Nb3 Si2 (space group No. 127), Pb on the Nb site ($\mathrm{Pb_{Nb}}$) (6-fold site), 1 in 18 by optPBE-vdW -> density of states within about 0.4 eV of the Fermi energy 0.569 states/eV per atom